[PBE0-D3(BJ)//ωB97X-D3(BJ)] unimolecular decomposition of CoCl2Br(g) to CoClBr(g) and Cl(g) (remark: not checked against measurements): BDE(0 K) = 1.97 eV
[optB86b-vdW on r²SCAN geometries] WN in Pm-3m, Au_W center, rich limits set by the pure elements or spontaneous vacancies, ignoring other compounds (remark: not checked against measurements): solution energy of Au under W-rich conditions, relative to bulk Au = 5.10 eV, solution energy of Au under N-rich conditions, relative to bulk Au = 4.02 eV